Calculated properties

| compound | system | functional | remark | thermochemical threshold Eth(0 K) [eV] |
|---|---|---|---|---|
| gas-phase dissociative ionization e⁻ + YPhCl2 → YPhCl + Cl⁺ + 2 e⁻ | - | CCSD(T)//ωB97X-D3(BJ) | not checked against measurements | 18.25 |
| the gas-phase dissociative ionization e⁻ + Fe(CO)4(PMe3) → Fe(CO)4 + PMe3⁺ + 2 e⁻ | - | B2GP-PLYP-D3(BJ)//ωB97X-D3(BJ) | not checked against measurements; the double hybrid and the other functionals disagree; a ground state's spin is unsure; spin-contaminated | 11.83 |
| gas-phase dissociative electron attachment e⁻ + SeH(hmds) → Se(hmds)⁻ + H | hmds: bis(trimethylsilyl)amido | PBE0-D3(BJ)//ωB97X-D3(BJ) | not checked against measurements | 0.89 |
| the gas-phase ion-pair formation e⁻ + NbCl5(SMe2) → NbCl4(SMe2)⁺ + Cl⁻ + e⁻ | - | ωB97M-V//ωB97X-D3(BJ) | not checked against measurements | 6.54 |
| the gas-phase dissociative electron attachment e⁻ + Zr(OMe)4(SMe2) → Zr(OMe)4⁻ + Me2S | - | r2SCAN-D4//ωB97X-D3(BJ) | not checked against measurements | 0.76 |
| gas-phase dissociative ionization e⁻ + Ni(allyl)(hfac) → Ni(hfac)⁺ + allyl + 2 e⁻ | hfac: hexafluoroacetylacetonato | r2SCAN-D4//ωB97X-D3(BJ) | not checked against measurements | 11.09 |
| gas-phase ion-pair formation e⁻ + HfEt(NMe2) → HfEt⁻ + NMe2⁺ (rearranged) + e⁻ | - | CCSD(T)//ωB97X-D3(BJ) | not checked against measurements; the spin-orbit correction may lower a closed shell slightly too much | 9.75 |
| gas-phase dissociative ionization e⁻ + TeH(OtBu) → Te(OtBu) + H⁺ + 2 e⁻ | - | CCSD(T)//ωB97X-D3(BJ) | not checked against measurements | 16.21 |